Calculated properties

Task: estimate the HSE06 on r2SCAN geometries result for a Ga atom (bonded to 5 O at 1.85 to 2.05 Å) in low-density amorphous InGaZnO4 (5.24 g/cm³) (defect-free, quenched sample 1) (remark: such values missed their lab check; a learned potential made the glass; the sign means little, as η is near 1).
Answer: nuclear quadrupole coupling constant C_Q of ⁷¹Ga -8.7 MHz

Task: estimate the LAK on r2SCAN geometries result for a Ga atom (bonded to 5 O; 3.36 Å from the defect) at interstitial H (charge -1; as H on metal; nearest metals In at 1.8 Å, Ga at 2.7 Å, Ga at 2.7 Å, Zn at 2.8 Å and Zn at 2.9 Å) in amorphous In-Ga-Zn oxide (In:Ga:Zn = 1:3:2) (remark: such values missed their lab check; a learned potential made the glass; usually not the lowest form at this charge).
Answer: nuclear quadrupole coupling constant C_Q of ⁷¹Ga 7.3 MHz

Q: What does r2SCAN give for a Ga atom (bonded to 6 O; 3.99 Å from the defect) at an O vacancy (charge 0; the missing O was bonded to 3 Ga; nearest metals Ga at 1.2 Å, Ga at 1.9 Å, Ga at 2.5 Å, Ga at 3.3 Å and Ga at 3.4 Å) in amorphous Ga2O3 (remark: such values missed their lab check; a learned potential made the glass; includes a lasting rearrangement of the glass)?
A: The nuclear quadrupole coupling constant C_Q of ⁷¹Ga is -18.5 MHz and the asymmetry parameter of the nuclear quadrupole interaction is 0.86.

Task: estimate the LAK on r2SCAN geometries result for a Ga atom (bonded to 6 O; to 5 O without the defect; 3.87 Å from the defect) at an O vacancy holding one H (charge -1; as H on metal; the missing O was bonded to 1 In and 2 Ga; nearest metals Ga at 1.7 Å, In at 1.8 Å, Ga at 2.3 Å, Ga at 3.2 Å and Ga at 3.3 Å) in a-InGaZnO (In:Ga:Zn = 1:4:1) (remark: such values missed their lab check; a learned potential made the glass; metals trap two of the electrons, and in HSE06 such forms are almost never as stable as charge +1; the sign means little, as η is near 1).
Answer: nuclear quadrupole coupling constant C_Q of ⁷¹Ga -13.0 MHz

Q: What does r2SCAN give for a Ga atom (with a share of the trapped electrons; neighbours O at 1.85, 1.92 and 1.97 Å; nearest metal Zn at 2.44 Å; 1.44 Å from the defect) at an O vacancy holding one H (charge -1; as H on metal; the missing O was bonded to 3 Ga; nearest metals Ga at 1.4 Å, Zn at 2.0 Å, Ga at 2.3 Å, Zn at 3.0 Å and Ga at 3.2 Å) in amorphous In-Ga-Zn oxide (In:Ga:Zn = 1:2:1) (remark: such values missed their lab check; a learned potential made the glass; metals trap two of the electrons, and in HSE06 such forms are almost never as stable as charge +1)?
A: The nuclear quadrupole coupling constant C_Q of ⁷¹Ga is -29.8 MHz and the asymmetry parameter of the nuclear quadrupole interaction is 0.31.

Task: estimate the HSE06 on r2SCAN geometries result for a Ga atom (neighbours O at 1.89, 1.91, 2.00 and 2.03 Å; H at 1.73 Å; nearest metal In at 3.08 Å; 1.73 Å from the defect) at an O vacancy holding two H (charge +2; as one H on metal and a hydroxyl; the missing O was bonded to 3 In and 1 Ga; nearest metals Ga at 1.8 Å, In at 2.3 Å, In at 2.3 Å, In at 2.3 Å and In at 3.5 Å) in a-InGaZnO (In:Ga:Zn = 5:1:3) (remark: such values missed their lab check; a learned potential made the glass).
Answer: nuclear quadrupole coupling constant C_Q of ⁷¹Ga -25.8 MHz and asymmetry parameter of the nuclear quadrupole interaction 0.76

Q: What does HSE06 on r2SCAN geometries give for a Ga atom (bonded to 4 O; 3.52 Å from the defect) at an O vacancy holding one H (charge +1; as H on metal; the missing O was bonded to 3 Ga; nearest metals Ga at 1.8 Å, Ga at 2.2 Å, Ga at 2.4 Å, Ga at 3.3 Å and Ga at 3.5 Å) in amorphous Ga-Zn oxide (Ga:Zn = 5:1) (remark: such values missed their lab check; a learned potential made the glass)?
A: The nuclear quadrupole coupling constant C_Q of ⁷¹Ga is 12.2 MHz.

Task: estimate the r2SCAN result for a Ga atom (bonded to 5 O; 2.54 Å from the defect) at interstitial H (charge +1; as a hydroxyl; nearest metals Ga at 2.5 Å, Ga at 2.5 Å, Ga at 2.7 Å, Ga at 2.8 Å and Ga at 3.1 Å) in amorphous In-Ga oxide (In:Ga = 1:5) (remark: such values missed their lab check; a learned potential made the glass).
Answer: nuclear quadrupole coupling constant C_Q of ⁷¹Ga 10.7 MHz and asymmetry parameter of the nuclear quadrupole interaction 0.74